r2SCAN+rVV10 run on (110)-oriented silicon in which every top surface atom carries one H atom, etch step (*Si)(*SiH)2SiH + NH3(g) → (*Si)(*SiH)SiH(NH2) + *SiH2 (NH3 breaking the Si-Si chain bond), simulation cell of 1.25 nm² (remark: not checked against measurements) finished: binding energy of the reactant to the surface (negative if bound) = -0.16 eV, energy of reaction (infinitely separated reactants to product) = 0.61 eV